Computed values

trigonal Hf1 Mo1 N4 Zr2 in P3m1, neutral Zr antisite on the Hf site, 32-atom cell, from the pure elements; r²SCAN+SOC (remark: doubtful: it includes the strain energy of another functional's geometry); formation enthalpy: -0.1 eV
rhombohedral Al5 As5 Ga1 P1 in R3, neutral vacant As site (site 2 of 3), 24-atom cell, from the pure elements; PBEsol; formation enthalpy: 3.6 eV
K2AgCoH6 in P-3m1, neutral Ag-on-K antisite, 30-atom cell, from the pure elements; MACE-MPA-0 (machine-learned potential); formation enthalpy: 1.7 eV
trigonal Al3 Co1 Sn2 Y3 in P31m, neutral vacant Al site, 27-atom cell, from the pure elements; PET-OMat-S (machine-learned potential); formation enthalpy: 1.9 eV
TiAl2 in P63/mmc, neutral Al vacancy (site 2 of 2), 36-atom cell, Ti-rich; MACE-MPA-0 (machine-learned potential); formation enthalpy: 0.4 eV
tetragonal Ga1 Ir1 Zr4 in P4/mcc, neutral Zr antisite on the Ir site, 24-atom cell, from the pure elements; OFR2 (remark: doubtful: it includes the strain energy of another functional's geometry); formation enthalpy: 3.0 eV
triclinic Ag3 Ga9 Sr1 in P1̄, neutral vacant Ga site (10-fold site), 26-atom cell, from the pure elements; r²SCAN-L (remark: doubtful: it includes the strain energy of another functional's geometry); formation enthalpy: -0.6 eV
trigonal Ir2 Mg3 Y3 Zn1 in P31m, neutral Zn interstitial, 27-atom cell, from the pure elements; HSE06 (remark: doubtful: it includes the strain energy of another functional's geometry); formation enthalpy: 1.7 eV